Task: estimate the rVV10 result for a neutral W-on-S antisite (WS) in orthorhombic NbWSSe₃ (space group Pmm2) (24 atoms/cell) (remark: doubtful: the cells may differ in a second way, such as a distortion that only some of them made, so their differences needn't come from the stated change).
Answer: density of states within about 0.4 eV of the Fermi level 0.403 states/eV per atom

Q: What does r2SCAN give for a neutral Ti-on-Nb antisite in TiNbC2 (space group P4/mmm) (32-atom cell)?
A: The density of states within about 0.4 eV of the Fermi level is 0.278 states/eV per atom.

Task: estimate the PBE+D3(BJ) result for Br substituting for S (site 2 of 4) in Mo3ReS4Se4 (space group Pm) (25% Br).
Answer: density of states within about 0.4 eV of the Fermi level 0.205 states/eV per atom

Q: What does PBE give for tetragonal Lu₂CoGa₈ (space group P4/mmm)?
A: The density of states within about 0.4 eV of the Fermi level is 0.354 states/eV per atom.

Task: estimate the LDA result for monoclinic Si₅C₃Ge₂ (space group Cm).
Answer: density of states within about 0.4 eV of the Fermi level 0.109 states/eV per atom

Q: What does LAK give for a neutral Si vacancy in WSiC2 (space group P63mc) (32-atom cell)?
A: The density of states within about 0.4 eV of the Fermi level is 0.332 states/eV per atom.

Task: estimate the PBE result for a neutral vacant Mg site (VMg) in half-Heusler MgPtSb (space group F4̄3m) (24 atoms/cell).
Answer: density of states within about 0.4 eV of the Fermi level 0.462 states/eV per atom

Q: What does WC give for TaMoCN (space group P-6m2)?
A: The density of states within about 0.4 eV of the Fermi level is 0.436 states/eV per atom.